Simulation summary

[LDA] Cu1 Se1 Y2(100) (Cmcm), 15.4 Å film: density of electronic states g(E) within roughly 0.2 eV on either side of the Fermi level = 0.807 states/eV per atom
[HSE12s] Ta (Im-3m), (311) surface, 5.4 Å film: density of electronic states g(E) within roughly 0.2 eV on either side of the Fermi level = 0.959 states/eV per atom
[N12] Mg5 Pt3(101) (I4/mcm), 11.7 Å film (remark: doubtful): density of electronic states g(E) within roughly 0.2 eV on either side of the Fermi level = 0.430 states/eV per atom
[HSE06] Ga4 La1 Ni1 Rh2(10-10) (R-3m), 3.6 Å film: density of electronic states g(E) within roughly 0.2 eV on either side of the Fermi level = 0.294 states/eV per atom
[PBEsol] Al1 La3 Mg1, (001)-oriented slab, about 11 Å thick ({110} on the underlying tetragonal axes): density of electronic states g(E) within roughly 0.2 eV on either side of the Fermi level = 1.060 states/eV per atom
[WC] ScSi (scandium monosilicide) (Pnma), (001)-oriented surface, 7.9 Å film: density of electronic states g(E) within roughly 0.2 eV on either side of the Fermi level = 0.883 states/eV per atom
[MGGAC] Al1 Cu1 Pt1 Zr1(110) (F-43m), 8.9 Å film: density of electronic states g(E) within roughly 0.2 eV on either side of the Fermi level = 0.450 states/eV per atom
[BEEF-vdW] Ga2 La1 Ni1 Rh1(100) (P4/nmm), 4.3 Å film (remark: doubtful): density of electronic states g(E) within roughly 0.2 eV on either side of the Fermi level = 0.526 states/eV per atom
[HSE06] Cu1 Ge1 Hf2(010) (P21/m), 11.2 Å film: density of electronic states g(E) within roughly 0.2 eV on either side of the Fermi level = 0.608 states/eV per atom
[r²SCAN+SOC] Ca2 Pd3 Sc1 (P4/mmm): density of electronic states g(E) within roughly 0.2 eV on either side of the Fermi level = 0.542 states/eV per atom
[HSE06] ordered Zr0.5Ti0.5Pd, (110)-oriented slab, about 13 Å thick (on the ordered crystal's own axes): density of electronic states g(E) within roughly 0.2 eV on either side of the Fermi level = 0.672 states/eV per atom
[PBEsol] Cu2 Zn1 Zr1(110) (Fm-3m), 4.3 Å film (remark: doubtful): density of electronic states g(E) within roughly 0.2 eV on either side of the Fermi level = 0.690 states/eV per atom
[HSE12s] Ir3Cu2 (R-3m), (0001) surface, 10.7 Å film: density of electronic states g(E) within roughly 0.2 eV on either side of the Fermi level = 1.167 states/eV per atom
[HSE06] CaRh2GeP (I4mm), (100) surface, 8.0 Å film: density of electronic states g(E) within roughly 0.2 eV on either side of the Fermi level = 0.375 states/eV per atom
[HSE06] Co3 V1, (0001)-oriented slab, about 14 Å thick, with Ru for the outermost Co: density of electronic states g(E) within roughly 0.2 eV on either side of the Fermi level = 0.732 states/eV per atom
[HSE06] Ga5 Mn2, (100)-oriented slab, about 9 Å thick: density of electronic states g(E) within roughly 0.2 eV on either side of the Fermi level = 0.346 states/eV per atom, spin polarisation in the vicinity of the Fermi level = -16.36 %, maximum spin magnetic moment on a single atom = 3.887 μB
[WC] AuAg (P-6m2), (11-20) surface, 4.3 Å film: density of electronic states g(E) within roughly 0.2 eV on either side of the Fermi level = 0.286 states/eV per atom
[HISS] Mn1 Nb2 Si2(100) (P4/mbm), 9.5 Å film (remark: not the ground state): density of electronic states g(E) within roughly 0.2 eV on either side of the Fermi level = 0.391 states/eV per atom, spin polarisation in the vicinity of the Fermi level = -6.50 %, maximum spin magnetic moment on a single atom = 4.240 μB
[HISS] Mn1 Pt2 Zn8(010) (Immm), 10.5 Å film (remark: not the ground state): density of electronic states g(E) within roughly 0.2 eV on either side of the Fermi level = 0.244 states/eV per atom, maximum spin magnetic moment on a single atom = 4.460 μB
[PBEsol] Co1 Si2 Ta2(100) (C2/m), 8.4 Å film: density of electronic states g(E) within roughly 0.2 eV on either side of the Fermi level = 0.629 states/eV per atom
[r²SCAN+SOC] InSnSb (P3m1), (11-20) surface, 6.4 Å film: density of electronic states g(E) within roughly 0.2 eV on either side of the Fermi level = 0.228 states/eV per atom
[LDA] As1 Pt3 Y1(100) (I4mm), 6.0 Å film: density of electronic states g(E) within roughly 0.2 eV on either side of the Fermi level = 0.467 states/eV per atom
[BLYP] Al1 Cr5(101) (P4/mmm), 10.9 Å film (remark: doubtful): density of electronic states g(E) within roughly 0.2 eV on either side of the Fermi level = 0.891 states/eV per atom, spin polarisation in the vicinity of the Fermi level = 6.25 %, maximum spin magnetic moment on a single atom = 3.803 μB
[PBEsol] Co1 Cu2 Sc3(101) (P4/mmm), 9.0 Å film: density of electronic states g(E) within roughly 0.2 eV on either side of the Fermi level = 0.939 states/eV per atom, spin polarisation in the vicinity of the Fermi level = 1.97 %, maximum spin magnetic moment on a single atom = 0.231 μB
[sX-LDA] AlB2 (aluminum diboride), (10-11)-oriented slab, about 10 Å thick: density of electronic states g(E) within roughly 0.2 eV on either side of the Fermi level = 0.086 states/eV per atom
[PBEsol] O1 Sc6 Zr2(100) (C2/m), 5.8 Å film: density of electronic states g(E) within roughly 0.2 eV on either side of the Fermi level = 1.116 states/eV per atom
[HSE06] Ba1 Ga2 Si2(100) (Cmcm), 8.5 Å film: density of electronic states g(E) within roughly 0.2 eV on either side of the Fermi level = 0.151 states/eV per atom
[r²SCAN+rVV10] Hf2TaSe6 (R-3), sheet, 2 layers: density of electronic states g(E) within roughly 0.2 eV on either side of the Fermi level = 0.408 states/eV per atom
[r²SCAN+SOC] Cu1 Ga1 Ir1 Pd1(110) (F-43m), 6.3 Å film: density of electronic states g(E) within roughly 0.2 eV on either side of the Fermi level = 0.673 states/eV per atom
[OFR2] Au1 S4 V2 (Imm2): density of electronic states g(E) within roughly 0.2 eV on either side of the Fermi level = 0.720 states/eV per atom
[optB88-vdW] Au1 Ca2 Pd1, (110)-oriented slab, about 10 Å thick, with Ba for the outermost Ca: density of electronic states g(E) within roughly 0.2 eV on either side of the Fermi level = 0.625 states/eV per atom
[r²SCAN+SOC] Ti3Ru (P4/mmm), (110) surface, 8.6 Å film: density of electronic states g(E) within roughly 0.2 eV on either side of the Fermi level = 0.856 states/eV per atom